DFT results

DFT (r2SCAN) gives a B_C-V_C pair in 4H-SiC (4H polytype, charge +1, on the C site with 4 Si at 1.89 Å, atom: Si with 2 C at 1.85 to 1.86 Å and 1 B at 1.87 Å, 1.9 Å from the defect) a ground-state Bader charge of Si of 2.10 e and a Δq_Bader(Si) relative to the pristine bulk of -0.63 e.
transition-state theory with Eckart tunneling on PBE0-D3(BJ)//ωB97X-D3(BJ) predicts that the gas-phase reaction Ru(C2H5)Cp(CO) + Si(OH)(NH2)3 → RuH(OSi(NH2)3)(C2H5)Cp(CO) (second reactant: a molecular model of a silanol on nitride; surface modeled: silicon nitride) (remark: not checked against measurements) has a log10 of the high-pressure-limit rate constant (cm³ molecule⁻¹ s⁻¹) at 100 °C of -27.8, a log10 of the high-pressure-limit rate constant (cm³ molecule⁻¹ s⁻¹) at 200 °C of -25.4, a log10 of the high-pressure-limit rate constant (cm³ molecule⁻¹ s⁻¹) at 300 °C of -23.8 and a log10 of the high-pressure-limit rate constant (cm³ molecule⁻¹ s⁻¹) at 400 °C of -22.6.
r2SCAN+rVV10 gives the reaction Si-O + H2O → Si-OH + H-O of one molecule with one Si-O bond in borosilicate glass (Si₃₀B₈O₇₂ model, Si:B = 15:4) (at one 1.63 Å bond picked for a low transition state and for a low product, with the attacked Si bonded to 4 O, and the leaving O to 1 B and 1 Si at an angle of 137° to the bond) (remark: not checked against measurements; the glass is a bond-switching model) an initial-state energy (molecule next to the bond) referenced to the free gas and the bare glass of -0.23 eV.
HSE06 on r2SCAN geometries predicts that an In atom (bonded to 6 O; to 5 O without the defect; 3.16 Å from the defect) at interstitial H (charge -1; as H on metal; nearest metals In at 1.8 Å, Ga at 2.4 Å, In at 2.6 Å, In at 3.2 Å and Zn at 3.4 Å) in amorphous In-Ga-Zn-O (In:Ga:Zn = 2:1:1) (remark: such values missed their lab check, which had only other elements; a learned potential made the glass; usually not the lowest form at this charge; includes a lasting rearrangement of the glass) has a ¹¹⁵In quadrupolar coupling constant C_Q of -153 MHz.
DFT (r2SCAN) gives Sc-substituted wurtzite GaN (45.8% cation-site substitution) (zero stress, one Ga₂₆Sc₂₂N₄₈ special quasirandom structure (SQS), single-domain) (remark: not checked against measurements) an elastic stiffness C11 of 269 GPa, an elastic stiffness C12 of 140 GPa, an elastic stiffness C13 of 126 GPa, an elastic stiffness C33 of 186 GPa and an elastic stiffness C44 of 77 GPa.
r2SCAN+rVV10//rev-vdW-DF2 gives Al(CH₂CHCH₂)(C₂H₅)(ads) → Al(C₂H₅)(ads) + CH₂CHCH₂(ads) on mixed-terminated (Al/Ni) NiAl(110) (remark: this method puts whole depositions too far uphill) a ΔE_rxn (species adsorbed separately) of -0.06 eV.
r2SCAN-D4//PBE0-D3(BJ) gives the gas-phase reaction SiI3 → SiI2 + I a bond dissociation enthalpy (BDE) at 298 K of 171.5 kJ/mol.
r2SCAN+rVV10 predicts that polar orthorhombic (Pca21) Hf0.5Zr0.5O2 with Ga on 6.25% of the cation sites and compensating vacancies on 1.56% of the O sites ((111) film at +1% biaxial strain, one quasi-random Hf15Zr15Ga2O63 cell, uniform polarization reversal with the polar and spacer layers swapping roles) (remark: this method missed its lab check; real films switch at far lower fields) has an intrinsic coercive field from the maximum slope of the switching path, forward of 9.3 MV/cm and an intrinsic coercive field for backward switching, from the steepest slope of the energy path of 6.2 MV/cm.
LAK + Boltzmann transport with a constant mean free path gives TaSn2 (space group Fddd) (r2SCAN structure, axes a < b < c) (remark: not checked against measurements) an orbital contribution to the transverse MR ratio (3-axis avg., B·λ = 100 T·nm) of 4.6 %, an orbital contribution to the transverse MR ratio (3-axis avg., B·λ = 1000 T·nm) of 92 %, a longitudinal orbital magnetoresistance Δρ/ρ at Bℓ = 100 T nm, averaged over three axes of 2.0 % and a longitudinal orbital magnetoresistance Δρ/ρ at Bℓ = 1000 T nm, averaged over three axes of 28 %.
HSE06-D3(BJ)//r2SCAN+rVV10 predicts that the reaction N-H* + MoO2(acac)2 → N-MoO2(acac)* + Hacac (MoO2(acac)2 = bis(acetylacetonato)dioxomolybdenum) on a-Si₃N₄ with an areal density of 4.3 per nm² for NH₂ and 4.3 per nm² for NH (A = 2.33 nm² per cell) (remark: r2SCAN+rVV10 missed its lab check on barriers; a lower path may exist; its edge-sharing tetrahedra may be unusually reactive; one patch of a glass that a learned potential made; the slab has a lower form) has an activation barrier relative to the adsorbed state of 0.66 eV and a ΔETS (vs. separated reactants) of -0.70 eV.
HSE06 on r2SCAN+rVV10 geometries predicts that tetragonal (P42/nmc) HfO₂ doped with W on 12.5% of the cation sites and charge-compensating vacancies on 6.25% of the cation sites (zero stress, one Hf₂₆W₄O₆₄ special quasirandom structure (SQS)) (remark: the same calculation in r2SCAN+rVV10 missed its lab check; the tetragonal cell is distorted, and is tetragonal only on average) has an energy relative to the polar orthorhombic Pca2_1 phase of 13.3 meV per formula unit.
LAK + Boltzmann transport with a constant mean free path gives Pd₃B (space group Pnma, #62) (geometry optimized at the r²SCAN level, axis convention c < a < b) (remark: the same calculation in r2SCAN missed its lab check) a Hall carrier concentration nH at 295 K (from the magnitude of the mean RH) of 4.83 ×10²² cm⁻³ and a Hall mobility μH at 295 K per nanometer of mean free path of 0.991 cm² V⁻¹ s⁻¹.
r2SCAN+rVV10 gives P42/nmc Hf₀.₅Zr₀.₅O₂ containing 6.25 cation% La, 6.25 cation% Ga and compensating vacancies on 3.12% of O sites (zero stress, one Hf₁₄Zr₁₄La₂Ga₂O₆₂ special quasirandom structure (SQS)) an ECN of La of 7.3, an average bond length lav of La of 2.423 Å, an ECN of Hf of 6.6, an average bond length lav of Hf of 2.136 Å, an ECN of Zr of 6.2 and an average bond length lav of Zr of 2.133 Å.
optB88-vdW//rev-vdW-DF2 gives BHCl/Co(0001) (remark: the same calculation in rev-vdW-DF2 missed its lab check) a formation energy E_f with respect to gaseous BH₃, HCl and H₂ of -2.36 eV.
r2SCAN+rVV10 gives EtSH adsorbed on hydroxylated bixbyite Y2O3(111), with 3.1 bridging OH per nm² (coverage 0.52 per nm², intact) (remark: not checked against measurements; at best metastable, as a reacted form is lower in r2SCAN+rVV10) an adsorption energy (negative if bound) of -0.84 eV.
hybrid DFT (HSE06) predicts that LuNiSn (space group Pnma, #62) (r²SCAN meta-GGA geometry, axes labelled c, a, b from longest to shortest) has a (ρ₀λ)_a, constant mean free path of 18.5 ×10⁻¹⁶ Ω m², a product of bulk resistivity and electron mean free path for current along b, with constant mean free path of 12.6 ×10⁻¹⁶ Ω m², a ρ₀λ product along c (constant mean free path approximation) of 23.8 ×10⁻¹⁶ Ω m² and a ρλ product (constant mean free path, from the direction-averaged conductivity) of 17.1 ×10⁻¹⁶ Ω m².
r2SCAN+SOC + Boltzmann transport with a constant mean free path gives NbRh (space group Pmma, #51) (r2SCAN-optimized geometry with lattice parameters b < c < a) (remark: the same calculation in r2SCAN missed its lab check) a 295 K ordinary Hall coeff. (low field, B along a, − for electrons, + for holes) of 0.096 ×10⁻¹⁰ m³/C, an ordinary low-field Hall coefficient RH for B ∥ b at 295 K (negative for electrons) of 2.08 ×10⁻¹⁰ m³/C, a low-field ordinary Hall coeff. (295 K, B ∥ c, n-type negative) of 1.02 ×10⁻¹⁰ m³/C and an orientation-averaged normal Hall coefficient at 295 K (low field, negative for n-type conduction) of 1.06 ×10⁻¹⁰ m³/C.
HSE06+rVV10 on r2SCAN+rVV10 geometries gives Pb single atom on freestanding 1H-MoS₂ (monolayer) with a 21.8° tilt grain boundary of 5-7 dislocation cores and S-S bonds (as adsorbed, periodic sheet model with 120 atoms) (remark: the cell has a second, opposite boundary; the spin state depends on the k-mesh) a HOMO energy relative to the vacuum level on the atom's side of -5.37 eV and a lowest unoccupied level relative to vacuum on the atom side of -4.98 eV.
DFT (r2SCAN) predicts that Al (space group Fm3̄m, #225) (uniaxial strain εzz, z ⊥ (100), εxx = εyy = εxy = 0) has a σ_true (tension, ε = 18%) of 13.4 GPa and a σ_true (tension, ε = 21%) of 14.0 GPa.
r2SCAN+rVV10//rev-vdW-DF2 gives the reaction NH3* + O* → NH2* + OH* on Ni/Si-terminated NiSi(010) (axes b < a < c) (remark: not checked against measurements) a ΔE_rxn (species adsorbed separately) of 0.15 eV.
unimolecular rate theory on ωB97M(2)//PBE0-D3(BJ) predicts that gaseous Al(CH3CH(CH2)CH3)2(dmap) (10 Pa in 100 Pa of N2, dmap: 1-dimethylamino-2-propoxide) (remark: the same calculation in ωB97M-V missed its lab check on main-group rates) has a log10 k_uni (k_uni in s⁻¹, summed over all one-step decomposition channels) at 100 °C of -12.2, a log10 k_uni (k_uni in s⁻¹, summed over all one-step decomposition channels) at 200 °C of -6.9, a log10 k_uni (k_uni in s⁻¹, summed over all one-step decomposition channels) at 300 °C of -3.3, a log10 k_uni (k_uni in s⁻¹, summed over all one-step decomposition channels) at 400 °C of -0.9 and a temperature needed for one-step unimolecular decomposition at a total rate of 0.01 s⁻¹ of 350 °C.
hybrid DFT (HSE06) predicts that interstitial hydrogen near the interface between Si₃N₄ and Si(001) (0.2 Å deep in the Si from interface 2, bonds to 1 N at charge +1 vs. 1 Si at charge -1) (remark: one site in one model; a metastable level; includes a wider rearrangement of the stack; this method missed its lab check) has a vertical charge transition level above the Si VBM (charge 0 → -1) of 0.32 eV, a relaxation energy after the vertical transition from charge 0 to -1 of 0.32 eV and a configuration-coordinate difference ΔQ between the 0 and -1 charge states of 1.4 amu^½ Å.
RPBE//rev-vdW-DF2 predicts that the cyclo[C(CH)CCHCHCH] ring adsorbed on Si-terminated PtSi(011) (b < a < c setting) (remark: the same calculation in rev-vdW-DF2 missed its lab check) has a formation energy relative to CH₄(g) and H₂(g) of 7.87 eV.
HSE06 on r2SCAN geometries gives an O atom (neighbours Ga at 1.90 Å (which has 4 O), Ga at 1.92 Å (4 O), Ga at 2.12 Å (4 O), Zn at 2.38 Å (5 O); 1.84 Å from the defect) at an O vacancy (charge +1; the missing O was bonded to 1 Ga and 2 Zn; nearest metals Ga at 1.6 Å, Zn at 1.6 Å, Zn at 2.5 Å, Ga at 3.3 Å and Ga at 3.3 Å) in a-GaZnO (Ga:Zn = 1:1) (remark: a learned potential made the glass; this form is never the stable one in HSE06) a s-channel spin population in the atom's projector augmented-wave sphere of 0.012 electrons and a p-orbital spin population in the atom's PAW sphere of 0.075 electrons.
DFT (r2SCAN) gives Co at the coincidence interface of Cu(111) with Ti(0001) (one solute atom per 0.66 nm², matched at 4:3 surface cells, rotated by 30°, Ti strained by -0.6% and -0.6%) (remark: this method missed its lab check; an idealized interface, with no sites tried inside the Ti; the conductor would break within itself first) a Rice-Wang change in work of separation per solute atom, solute on the Cu fracture surface (negative if embrittling) of 0.30 eV and a segregation-induced change in ideal work of fracture per unit area, solute ending up on the Cu fracture surface of 0.07 J/m^2.
rev-vdW-DF2 predicts that the reaction SiH4* → SiH3* + H* on Mo(110) precovered with 10.7 Si per nm² (1.12 nm² cell) (remark: this method missed its lab check on clean surfaces' barriers; it binds differently on the clean surface; the clean surface's value is doubtful) has a difference in gas-referenced transition-state energy between the covered and clean surfaces (covered − clean) of 2.48 eV.
scalar-relativistic MP2 gives a single gas-phase pair of neutral Sc and La atoms (lowest electronic state found, relative to the separated-atom limit) (remark: not checked against measurements; less sure, as one determinant describes the pair poorly) a two-body interaction energy at 1.3 Å separation of 51.39 eV and a two-body interaction energy at 1.5 Å separation of 23.12 eV.
r2SCAN + one-dimensional multiphonon theory with HSE06 coupling predicts that the point defect Br_O in low quartz (SiO₂) (total spin moment of 1 μB in the 0 charge state and 0 μB in the -1 charge state) (remark: near or past the s-wave limit, so it only shows fast capture; such values missed their lab check badly, and real capture can be far faster) has a direct multiphonon electron capture cross-section at 300 K, charge state 0 of 4.2e-13 cm².
RPBE on r2SCAN+rVV10 geometries gives one Fe atom on free-standing monolayer h-BN with a 21.8° tilt boundary of pentagons and heptagons, with B-B bonds (remark: the same calculation in r2SCAN+rVV10 missed its lab check) a binding energy at the most stable site, relative to the free atom (positive = bound) of 0.68 eV, a transition-state energy for penetration relative to the free atom of 0.82 eV, an energy relative to an adatom on the pristine sheet at its deepest site of -0.83 eV and a transition-state energy of through-layer migration, adatom on the pristine layer as reference of 0.67 eV.
scalar-relativistic r2SCAN gives a single gas-phase pair of neutral Ca and Re atoms (best candidate found for the electronic ground state) a highest occupied orbital eigenvalue εH at 2.2 Å of -3.34 eV and a highest occupied orbital eigenvalue εH at 2.4 Å of -2.90 eV.
RPBE gives a single Nb atom adsorbed on Ru(0001) (remark: the same calculation in r2SCAN+rVV10 missed its lab check on metal adatoms) an adatom binding energy relative to the free atom (negative = bound) of -6.393 eV.
DFT (r2SCAN) predicts that a Zn atom (bonded to 5 O; 3.51 Å from the defect) at an O vacancy holding one H (charge -1; as H on metal; the missing O was bonded to 1 In, 1 Ga and 2 Zn; nearest metals Ga at 1.9 Å, Zn at 2.0 Å, Zn at 2.3 Å, In at 2.9 Å and Zn at 3.5 Å) in amorphous In-Ga-Zn oxide (In:Ga:Zn = 1:3:6) (remark: such values missed their lab check; a learned potential made the glass; it may ionize in a larger cell; metals trap two of the electrons, and in HSE06 such forms are almost never as stable as charge +1) has a ⁶⁷Zn C_Q of -17.4 MHz and an EFG tensor asymmetry of 0.87.